First-principles data

At the r2SCAN level, BaCo2F6 in P-31m (ε = +2.4% along [11-20], all other strain components zero) shows a frequency of the lowest Γ-point optical mode (negative values denote imaginary frequencies) of 76.85 1/cm.
According to PBEsol, In2Al2P3As in R3m (+2% uniaxial strain along [0001], other dimensions held) has a frequency of the lowest Γ-point optical mode (negative values denote imaginary frequencies) of 42.15 1/cm.